DFT results

crystal, symmetry, case, functional, remark, result
Nb2NiPt3, #5, -, PET-OMat-S (machine-learned potential), -, volume 15.5 Å³/atom
AsOF, #33, uniaxial strain ε = +2% along [001], r2SCAN+D3(BJ), -, volume 16.9 Å³/atom
BaSr, #164, -, DFT-PBEsol, -, formation energy 0.01 eV/atom
NiCuAl2, I-4m2, -, DFT-PBEsol, -, elastic constant C13 100.5 GPa; elastic constant C33 240.5 GPa; elastic constant C44 82.09 GPa; Poisson's ratio (Hill average) 0.339
Cd4SeO3, #215, -, vdW-DF-cx, -, bulk modulus 98 GPa
Al8In, #139, -, DFT-r2SCAN, -, density 3.595 g/cm³; mean distance to the nearest neighbour 2.792 Å; lattice constant a 8.703 Å; lattice constant c 4.033 Å; mean distance from the Al site to its 12 nearest neighbours 2.878 Å
Zr2MoS6, #12, -, r2SCAN+rVV10, -, density 4.029 g/cm³; lattice constant a 13.11 Å; lattice constant b 3.629 Å; lattice constant c 8.460 Å; β of the conventional cell 105.4 °
Nb7Cu, #123, constrained to the Nb7Au lattice, r2SCAN+SOC, -, computed band gap 0.00 eV
TaVNi2Al2, #115, -, DFT (LDA), -, lowest optical phonon at the zone centre (negative if imaginary) 139.1 cm⁻¹
Co4PtAl5, P4/mmm, +3.38% shear strain between [110] and [001], DFT-HSE06, -, computed band gap 0.00 eV
SrRuTeO6, #149, -, DFT-HSE06, -, computed band gap 1.90 eV
chalcopyrite lithium gallium selenide, -, -, DFT (LDA), -, formation energy -0.89 eV/atom
GaAl5N6, #157, -, DFT-r2SCAN, -, lattice constant a 5.400 Å; lattice constant c 5.018 Å; density 3.783 g/cm³; mean distance to the nearest neighbour 1.891 Å
MgZn2O3, #119, external pressure of 4 GPa, DFT-r2SCAN, -, mean lattice thermal conductivity at 300 K 33.73 W/(m K); lattice thermal conductivity across the c axis at 300 K 37.23 W/(m K); mean lattice thermal conductivity at 300 K with a single isotope of each element 36.72 W/(m K)
ScBiSbInO6, R3, -, DFT-PBEsol, -, volume 14.2 Å³/atom
Al5GaSn, P4/mmm, -, DFT-HSE06, -, volume 19.3 Å³/atom
Au4ZrS4, #121, -, WC, -, volume 21.9 Å³/atom
NaCuC2, P4/mmm, +1% uniaxial strain along [100], r2SCAN+D4, doubtful, mean electronic relative permittivity 4.587; long-wavelength refractive index (mean over directions) 2.142
Sc4In3N7, #160, -, DFT (LDA), -, hole mass (harmonic mean over directions) 0.417 m_e
InAl2NAs2, #44, "-2.25% (100) biaxial strain, out-of-plane dimension fixed", DFT-PBEsol, -, "energy relative to the unstrained cell 13.68 meV/atom; mean in-plane stress, positive in tension -5.212 GPa"
InGa3Sb4, #25, -, DFT-r2SCAN, -, lattice constant a 4.410 Å; lattice constant b 8.835 Å; lattice constant c 6.228 Å; density 5.550 g/cm³; mean distance to the nearest neighbour 2.677 Å
MgSrF2, #166, -, DFT (LDA), -, formation energy -2.73 eV/atom
MgYPt2, P4/mmm, -, OFR2, -, volume 18.2 Å³/atom
Y2Sc2AlN5, #160, -, DFT-HSE06, -, computed smallest direct gap 2.037 eV